Relaxed structures from a DFT study of Se on Ge's site at the 30° Shockley partial in Ge (Fd-3m)

They can include metastable forms and reference structures, such as a clean host or a free molecule. Learned potentials proposed many of the starting structures, and made any amorphous part.

The defect in the perfect supercell (Ge575Se, charge -2), relaxed in r2SCAN:
576
Lattice="20.8635 -19.6703 0 20.8635 19.6703 0 0 0 16.0607" pbc="T T T"
Ge 20.859 -19.666 0.001
Ge 20.861 -17.207 -0.001
Ge 23.178 -16.391 0.001
Ge 16.227 -13.926 0.001
Ge 23.18 -13.932 0
Ge 18.545 -13.108 0.001
Ge 25.497 -13.114 0
Ge 11.59 -10.652 0.001
Ge 18.547 -10.652 0
Ge 25.497 -10.653 0.001
Ge 13.908 -9.832 0.002
Ge 20.865 -9.833 0
Ge 13.909 -7.376 0.001
Ge 9.269 -6.556 0.002
Ge 16.227 -6.557 0.001
Ge 23.185 -6.554 -0.002
Ge 30.143 -6.509 0.021
Ge 9.27 -4.099 0.001
Ge 16.229 -4.1 0
Ge 23.187 -4.096 -0.001
Ge 4.63 -3.279 0.002
Ge 11.588 -3.281 0.002
Ge 18.547 -3.282 0.002
Ge 25.505 -3.275 -0.001
Ge 4.631 -0.822 0.001
Ge 11.589 -0.824 0.001
Ge 18.549 -0.825 0.001
Ge 25.505 -0.817 -0.001
Ge 32.449 -0.803 0.009
Ge 6.949 -0.005 0.002
Ge 13.907 -0.005 0.001
Ge 20.865 -0.001 0.001
Ge 27.822 0.005 0
Ge 6.95 2.452 0
Ge 13.909 2.452 0.001
Ge 20.865 2.457 0.001
Ge 27.82 2.463 0.001
Ge 34.772 2.469 0.002
Ge 9.269 3.267 0.003
Ge 16.229 3.266 0.002
Ge 23.182 3.279 0.001
Ge 30.135 3.289 0.002
Ge 37.089 3.288 0
Ge 9.268 5.722 0.001
Ge 16.231 5.721 0.003
Ge 23.182 5.737 0.001
Ge 30.134 5.744 0.001
Ge 11.587 6.543 0.005
Ge 18.545 6.551 0.004
Ge 25.498 6.559 0.002
Ge 32.453 6.562 0.002
Ge 11.586 9 0.006
Ge 18.547 9.01 0.004
Ge 25.498 9.017 0.001
Ge 13.934 9.751 0.047
Ge 20.862 9.836 0.002
Ge 27.814 9.839 0.002
Ge 20.86 12.295 0.001
Ge 27.814 12.296 0.002
Ge 23.176 13.116 0.003
Ge 23.176 15.573 0.001
Ge 14.005 12.197 0.149
Ge 19.701 -16.389 2.008
Ge 19.703 -13.931 2.007
Ge 26.657 -13.936 2.007
Ge 15.066 -13.108 2.009
Ge 22.02 -13.112 2.009
Ge 15.068 -10.651 2.009
Ge 22.022 -10.654 2.008
Ge 28.974 -10.66 2.005
Ge 10.429 -9.832 2.009
Ge 17.386 -9.832 2.008
Ge 24.338 -9.833 2.009
Ge 10.43 -7.375 2.008
Ge 17.388 -7.376 2.007
Ge 24.346 -7.375 2.004
Ge 31.294 -7.384 2.008
Ge 12.747 -6.556 2.009
Ge 19.707 -6.558 2.008
Ge 26.666 -6.555 2.002
Ge 33.591 -6.508 2.019
Ge 5.791 -4.098 2.008
Ge 12.749 -4.099 2.009
Ge 19.709 -4.101 2.007
Ge 26.671 -4.094 2.003
Ge 33.592 -4.047 1.968
Ge 8.109 -3.281 2.01
Ge 15.068 -3.281 2.009
Ge 22.025 -3.278 2.008
Ge 28.988 -3.269 2.001
Ge 35.924 -3.271 2.004
Ge 1.155 -0.818 2.007
Ge 8.11 -0.824 2.008
Ge 15.069 -0.824 2.008
Ge 22.026 -0.82 2.007
Ge 28.982 -0.81 2.009
Ge 35.925 -0.811 2.001
Ge 3.473 0 2.009
Ge 10.428 -0.008 2.01
Ge 17.387 -0.006 2.009
Ge 24.343 0.001 2.007
Ge 31.294 0.025 2.009
Ge 38.244 0.005 2.007
Ge 10.43 2.448 2.009
Ge 3.474 2.458 2.007
Ge 17.389 2.45 2.01
Ge 24.343 2.459 2.008
Ge 31.29 2.477 2.015
Ge 38.247 2.463 2.007
Ge 5.792 3.276 2.008
Ge 12.747 3.266 2.011
Ge 19.705 3.275 2.01
Ge 26.659 3.282 2.009
Ge 33.611 3.288 2.01
Ge 12.75 5.721 2.011
Ge 19.706 5.733 2.01
Ge 26.659 5.74 2.009
Ge 33.612 5.744 2.01
Ge 15.079 6.508 2.029
Ge 8.111 6.551 2.008
Ge 22.022 6.557 2.01
Ge 28.975 6.564 2.01
Ge 15.093 8.953 2.043
Ge 22.022 9.015 2.009
Ge 28.974 9.021 2.009
Ge 10.428 9.827 2.011
Ge 17.387 9.831 2.012
Ge 24.338 9.838 2.01
Ge 17.381 12.294 2.006
Ge 24.336 12.295 2.01
Ge 19.701 13.118 2.01
Ge 26.653 13.116 2.01
Ge 19.694 15.578 2.002
Ge 22.014 16.394 2.008
Ge 20.858 -19.668 4.016
Ge 20.861 -17.21 4.014
Ge 23.178 -16.391 4.016
Ge 16.225 -13.93 4.016
Ge 23.18 -13.933 4.015
Ge 18.543 -13.111 4.016
Ge 25.498 -13.113 4.015
Ge 11.589 -10.65 4.016
Ge 18.545 -10.653 4.015
Ge 25.5 -10.655 4.014
Ge 13.907 -9.832 4.017
Ge 20.862 -9.834 4.016
Ge 27.818 -9.834 4.014
Ge 13.909 -7.375 4.016
Ge 20.867 -7.377 4.014
Ge 27.821 -7.376 4.012
Ge 9.269 -6.556 4.017
Ge 16.226 -6.557 4.015
Ge 23.185 -6.555 4.014
Ge 30.136 -6.549 4.014
Ge 9.27 -4.099 4.016
Ge 16.229 -4.1 4.015
Ge 23.187 -4.097 4.014
Ge 30.14 -4.09 4.012
Ge 37.084 -4.089 4.011
Ge 4.631 -3.277 4.016
Ge 11.589 -3.282 4.018
Ge 18.548 -3.283 4.015
Ge 25.505 -3.277 4.012
Ge 32.456 -3.269 4.007
Ge 4.633 -0.819 4.015
Ge 11.59 -0.825 4.016
Ge 18.55 -0.828 4.013
Ge 25.503 -0.818 4.015
Ge 32.45 -0.809 4.013
Ge 39.404 -0.815 4.013
Ge 6.951 -0.001 4.016
Ge 13.909 -0.007 4.017
Ge 20.865 -0.002 4.016
Ge 27.819 0.005 4.016
Ge 34.769 0.005 4.014
Ge 13.911 2.449 4.017
Ge 6.953 2.457 4.015
Ge 20.866 2.456 4.016
Ge 27.818 2.464 4.017
Ge 34.769 2.463 4.015
Ge 9.271 3.274 4.016
Ge 16.233 3.256 4.026
Ge 23.183 3.279 4.016
Ge 30.132 3.295 4.02
Ge 37.087 3.282 4.016
Ge 9.272 5.732 4.014
Ge 16.239 5.708 4.031
Ge 23.183 5.737 4.016
Ge 30.132 5.75 4.02
Ge 11.59 6.551 4.016
Ge 18.547 6.554 4.019
Ge 25.499 6.56 4.017
Ge 32.451 6.564 4.017
Ge 11.593 9.01 4.016
Ge 18.549 9.015 4.019
Ge 25.499 9.018 4.016
Ge 13.911 9.832 4.011
Ge 20.865 9.837 4.019
Ge 27.814 9.842 4.016
Ge 13.91 12.296 4.004
Ge 20.861 12.295 4.017
Ge 27.814 12.298 4.017
Ge 16.224 13.122 4.014
Ge 23.178 13.117 4.019
Ge 23.175 15.575 4.015
Ge 18.54 16.396 4.015
Ge 19.7 -16.39 6.023
Ge 19.702 -13.932 6.022
Ge 26.658 -13.935 6.021
Ge 15.065 -13.11 6.024
Ge 22.02 -13.113 6.023
Ge 15.066 -10.653 6.023
Ge 22.022 -10.655 6.022
Ge 28.978 -10.657 6.02
Ge 10.429 -9.831 6.025
Ge 17.384 -9.833 6.023
Ge 24.339 -9.834 6.022
Ge 10.43 -7.374 6.024
Ge 17.387 -7.376 6.021
Ge 24.344 -7.376 6.021
Ge 31.295 -7.376 6.019
Ge 12.748 -6.557 6.025
Ge 19.705 -6.557 6.023
Ge 26.661 -6.554 6.021
Ge 33.612 -6.553 6.021
Ge 5.791 -4.096 6.024
Ge 12.75 -4.101 6.024
Ge 19.708 -4.1 6.022
Ge 26.663 -4.096 6.021
Ge 33.61 -4.09 6.02
Ge 8.11 -3.278 6.024
Ge 15.068 -3.283 6.024
Ge 22.026 -3.279 6.023
Ge 28.98 -3.275 6.023
Ge 35.928 -3.274 6.024
Ge 1.154 -0.818 6.023
Ge 8.112 -0.821 6.022
Ge 15.07 -0.827 6.023
Ge 22.026 -0.821 6.023
Ge 28.979 -0.815 6.022
Ge 35.926 -0.815 6.023
Ge 3.473 0.001 6.024
Ge 10.43 -0.003 6.024
Ge 17.391 -0.018 6.025
Ge 24.342 0.001 6.023
Ge 31.295 0.008 6.023
Ge 38.245 0.002 6.023
Ge 17.397 2.434 6.024
Ge 3.474 2.458 6.022
Ge 10.431 2.454 6.023
Ge 24.342 2.459 6.023
Ge 31.292 2.467 6.023
Ge 38.246 2.461 6.023
Ge 5.792 3.277 6.023
Ge 12.749 3.272 6.024
Ge 19.707 3.275 6.025
Ge 26.658 3.283 6.024
Ge 33.61 3.284 6.024
Ge 12.751 5.731 6.022
Ge 19.709 5.735 6.024
Ge 26.658 5.741 6.024
Ge 33.611 5.741 6.023
Ge 8.112 6.554 6.022
Ge 15.068 6.553 6.023
Ge 22.025 6.557 6.025
Ge 28.972 6.571 6.025
Ge 15.066 9.017 6.021
Ge 22.026 9.016 6.024
Ge 28.973 9.025 6.024
Ge 10.431 9.835 6.022
Ge 17.384 9.837 6.024
Ge 24.341 9.839 6.026
Ge 17.38 12.296 6.024
Ge 24.338 12.296 6.025
Ge 19.698 13.117 6.024
Ge 26.655 13.117 6.027
Ge 19.698 15.576 6.023
Ge 22.016 16.394 6.024
Ge 20.86 -17.211 8.03
Ge 23.177 -16.392 8.031
Ge 16.225 -13.931 8.03
Ge 23.18 -13.934 8.029
Ge 18.542 -13.111 8.03
Ge 25.497 -13.114 8.03
Ge 11.59 -10.651 8.03
Ge 18.544 -10.654 8.029
Ge 25.499 -10.655 8.028
Ge 13.907 -9.832 8.032
Ge 20.861 -9.834 8.029
Ge 27.817 -9.834 8.028
Ge 13.909 -7.376 8.031
Ge 20.865 -7.377 8.028
Ge 27.82 -7.375 8.027
Ge 9.27 -6.555 8.033
Ge 16.228 -6.558 8.031
Ge 23.182 -6.555 8.029
Ge 30.135 -6.549 8.026
Ge 9.27 -4.098 8.031
Ge 16.229 -4.101 8.031
Ge 23.187 -4.097 8.03
Ge 30.14 -4.09 8.032
Ge 37.082 -4.089 8.036
Ge 4.63 -3.277 8.032
Ge 11.589 -3.281 8.031
Ge 18.548 -3.285 8.033
Ge 25.505 -3.277 8.032
Ge 32.457 -3.27 8.037
Ge 4.633 -0.819 8.031
Ge 11.59 -0.825 8.03
Ge 18.551 -0.829 8.033
Ge 25.503 -0.818 8.029
Ge 32.45 -0.81 8.031
Ge 39.403 -0.816 8.032
Ge 6.951 -0.001 8.031
Ge 13.908 -0.008 8.031
Ge 20.866 -0.002 8.032
Ge 27.819 0.006 8.031
Ge 34.769 0.005 8.034
Ge 41.721 0.002 8.031
Ge 13.91 2.449 8.029
Ge 6.952 2.457 8.03
Ge 20.867 2.456 8.031
Ge 27.819 2.464 8.029
Ge 34.769 2.463 8.031
Ge 9.271 3.275 8.031
Ge 16.233 3.257 8.023
Ge 23.183 3.279 8.032
Ge 30.132 3.295 8.027
Ge 37.087 3.282 8.031
Ge 9.272 5.733 8.029
Ge 16.238 5.709 8.014
Ge 23.183 5.737 8.032
Ge 30.132 5.749 8.027
Ge 11.59 6.551 8.03
Ge 18.546 6.555 8.031
Ge 25.499 6.56 8.033
Ge 32.452 6.563 8.031
Ge 11.592 9.011 8.028
Ge 18.549 9.016 8.029
Ge 25.499 9.018 8.032
Ge 13.909 9.831 8.033
Ge 20.865 9.838 8.03
Ge 27.815 9.842 8.034
Ge 13.907 12.296 8.041
Ge 20.856 12.296 8.032
Ge 27.815 12.298 8.033
Ge 16.222 13.121 8.036
Ge 23.175 13.117 8.033
Ge 23.175 15.575 8.033
Ge 18.538 16.395 8.033
Ge 19.7 -16.389 10.038
Ge 19.702 -13.932 10.037
Ge 26.656 -13.937 10.036
Ge 15.066 -13.108 10.039
Ge 22.019 -13.112 10.037
Ge 15.068 -10.652 10.038
Ge 22.021 -10.655 10.036
Ge 28.972 -10.66 10.035
Ge 10.43 -9.832 10.04
Ge 17.386 -9.833 10.038
Ge 24.337 -9.834 10.035
Ge 10.431 -7.375 10.038
Ge 17.389 -7.376 10.038
Ge 24.344 -7.376 10.035
Ge 31.289 -7.384 10.032
Ge 12.748 -6.556 10.04
Ge 19.707 -6.559 10.039
Ge 26.661 -6.553 10.037
Ge 33.585 -6.507 10.032
Ge 5.79 -4.098 10.039
Ge 12.749 -4.099 10.039
Ge 19.709 -4.102 10.039
Ge 26.67 -4.093 10.039
Ge 8.109 -3.281 10.039
Ge 15.068 -3.281 10.039
Ge 22.026 -3.279 10.039
Ge 28.987 -3.268 10.044
Ge 35.924 -3.273 10.046
Ge 1.154 -0.818 10.038
Ge 8.11 -0.824 10.037
Ge 15.069 -0.824 10.038
Ge 22.027 -0.821 10.038
Ge 28.982 -0.809 10.035
Ge 35.925 -0.813 10.044
Ge 3.472 0 10.039
Ge 10.428 -0.008 10.038
Ge 17.388 -0.007 10.039
Ge 24.344 0.001 10.039
Ge 31.295 0.024 10.037
Ge 38.243 0.004 10.041
Ge 10.429 2.448 10.037
Ge 3.473 2.457 10.037
Ge 17.389 2.45 10.037
Ge 24.344 2.459 10.038
Ge 31.29 2.477 10.031
Ge 38.246 2.462 10.039
Ge 5.791 3.276 10.038
Ge 12.747 3.265 10.037
Ge 19.705 3.275 10.039
Ge 26.66 3.282 10.04
Ge 33.611 3.288 10.039
Ge 12.749 5.719 10.033
Ge 19.705 5.734 10.038
Ge 26.659 5.74 10.039
Ge 33.612 5.744 10.037
Ge 15.079 6.505 10.02
Ge 8.11 6.551 10.038
Ge 22.022 6.557 10.039
Ge 28.975 6.564 10.04
Ge 15.091 8.951 9.998
Ge 22.021 9.015 10.038
Ge 28.975 9.021 10.039
Ge 10.427 9.826 10.036
Ge 17.385 9.831 10.037
Ge 24.338 9.837 10.04
Ge 17.373 12.296 10.045
Ge 24.335 12.295 10.04
Ge 19.698 13.117 10.044
Ge 26.653 13.116 10.04
Ge 19.694 15.577 10.043
Ge 22.013 16.394 10.041
Ge 33.59 -4.045 10.077
Ge 14.001 12.181 11.881
Ge 20.858 -19.666 12.046
Ge 20.861 -17.208 12.045
Ge 23.177 -16.391 12.045
Ge 16.227 -13.927 12.045
Ge 23.179 -13.933 12.043
Ge 18.545 -13.109 12.046
Ge 25.496 -13.115 12.044
Ge 11.59 -10.651 12.046
Ge 18.547 -10.652 12.045
Ge 25.496 -10.654 12.041
Ge 13.908 -9.832 12.047
Ge 20.864 -9.834 12.046
Ge 27.814 -9.84 12.044
Ge 13.909 -7.376 12.046
Ge 20.869 -7.377 12.045
Ge 27.826 -7.377 12.045
Ge 9.269 -6.556 12.047
Ge 16.227 -6.557 12.046
Ge 23.186 -6.555 12.045
Ge 30.134 -6.504 12.017
Ge 9.27 -4.099 12.046
Ge 16.229 -4.1 12.046
Ge 23.188 -4.097 12.045
Ge 30.182 -4.044 12.047
Ge 4.629 -3.279 12.047
Ge 11.588 -3.281 12.047
Ge 18.547 -3.281 12.046
Ge 25.505 -3.275 12.046
Ge 4.631 -0.822 12.046
Ge 11.59 -0.824 12.046
Ge 18.548 -0.825 12.045
Ge 25.506 -0.817 12.045
Ge 32.448 -0.802 12.037
Ge 39.405 -0.811 12.049
Ge 6.949 -0.005 12.046
Ge 13.908 -0.006 12.047
Ge 20.865 -0.002 12.046
Ge 27.823 0.005 12.047
Ge 6.949 2.451 12.045
Ge 13.909 2.451 12.046
Ge 20.865 2.457 12.046
Ge 27.82 2.463 12.046
Ge 34.772 2.468 12.044
Ge 9.268 3.266 12.045
Ge 16.229 3.265 12.048
Ge 23.183 3.279 12.046
Ge 30.136 3.288 12.046
Ge 37.089 3.287 12.047
Ge 9.267 5.72 12.043
Ge 16.231 5.72 12.044
Ge 23.182 5.737 12.046
Ge 30.134 5.744 12.046
Ge 11.585 6.539 12.042
Ge 18.544 6.552 12.047
Ge 25.499 6.559 12.047
Ge 32.453 6.562 12.047
Ge 11.584 8.995 12.039
Ge 18.544 9.011 12.044
Ge 25.498 9.017 12.047
Ge 13.934 9.74 11.998
Ge 20.861 9.835 12.047
Ge 27.815 9.839 12.047
Ge 20.86 12.294 12.048
Ge 27.814 12.296 12.047
Ge 23.176 13.115 12.049
Ge 23.174 15.573 12.047
Ge 18.53 16.4 12.05
Ge 37.062 -4.047 12.084
Ge 32.51 -3.246 12.144
Ge 34.767 0.014 12.054
Ge 16.242 13.162 12.067
Ge 28.931 -10.718 14.049
Se 33.618 -7.578 14.049
Ge 31.125 -7.474 14.04
Ge 19.707 -16.378 14.053
Ge 26.637 -13.961 14.051
Ge 19.709 -13.924 14.053
Ge 15.067 -13.108 14.055
Ge 22.025 -13.108 14.053
Ge 15.068 -10.652 14.054
Ge 22.026 -10.651 14.052
Ge 10.429 -9.832 14.055
Ge 17.386 -9.833 14.054
Ge 24.343 -9.831 14.053
Ge 10.43 -7.375 14.054
Ge 17.388 -7.376 14.052
Ge 24.348 -7.374 14.051
Ge 12.748 -6.557 14.055
Ge 19.706 -6.556 14.053
Ge 26.666 -6.549 14.051
Ge 33.613 -4.372 14.051
Ge 5.791 -4.098 14.054
Ge 12.749 -4.1 14.054
Ge 19.708 -4.099 14.053
Ge 26.669 -4.091 14.052
Ge 8.109 -3.279 14.055
Ge 15.067 -3.281 14.054
Ge 22.026 -3.278 14.054
Ge 28.986 -3.272 14.055
Ge 35.815 -3.247 14.054
Ge 1.15 -0.822 14.053
Ge 8.11 -0.823 14.053
Ge 15.069 -0.825 14.054
Ge 22.026 -0.82 14.053
Ge 28.987 -0.812 14.053
Ge 35.94 -0.803 14.054
Ge 3.467 -0.008 14.055
Ge 10.429 -0.005 14.055
Ge 17.388 -0.008 14.055
Ge 24.344 0.001 14.053
Ge 31.303 0.015 14.055
Ge 38.247 0.023 14.053
Ge 3.465 2.447 14.052
Ge 17.389 2.448 14.055
Ge 10.429 2.452 14.053
Ge 24.343 2.46 14.053
Ge 31.293 2.469 14.054
Ge 38.256 2.476 14.053
Ge 5.78 3.258 14.054
Ge 12.747 3.272 14.055
Ge 19.705 3.275 14.055
Ge 26.66 3.282 14.055
Ge 33.612 3.286 14.054
Ge 12.749 5.729 14.053
Ge 19.705 5.734 14.054
Ge 26.658 5.74 14.054
Ge 33.613 5.742 14.053
Ge 8.088 6.508 14.054
Ge 15.072 6.539 14.055
Ge 22.022 6.556 14.055
Ge 28.975 6.563 14.055
Ge 15.073 8.996 14.055
Ge 22.021 9.015 14.054
Ge 28.975 9.02 14.054
Ge 10.375 9.749 14.053
Ge 17.386 9.825 14.057
Ge 24.338 9.837 14.055
Ge 17.388 12.285 14.057
Ge 24.337 12.295 14.055
Ge 19.701 13.119 14.056
Ge 26.654 13.115 14.056
Ge 19.694 15.578 14.053
Ge 22.013 16.391 14.055
Ge 37.062 -4.044 16.024
Ge 32.511 -3.247 15.962
Ge 27.817 -9.839 16.057
Ge 20.867 -7.376 16.059
Ge 27.832 -7.375 16.05
Ge 30.184 -4.048 16.058
Ge 39.405 -0.809 16.057
Ge 34.767 0.015 16.055
Ge 16.251 13.165 16.052
Ge 18.531 16.402 16.058
